Simulation summary

Within hybrid DFT (HSE06), interstitial H in zinc-blende GaAs (space group F-43m) (charge 0, spin 1/2, about C3v symmetry, nucleus: As with 4 Ga at 2.44 to 2.45 Å, 8.54 Å from the atom with the most spin, mean of 3 alike) (remark: this charge is never the stable one; the isotropic part lacks core polarization; in a test radical the isotropic part was over 25% off the all-electron value) is found to have an isotropic ⁷⁵As hyperfine coupling a of 44.2 MHz and an axial ⁷⁵As hyperfine coupling b (A∥ = a + 2b) of 2.85 MHz.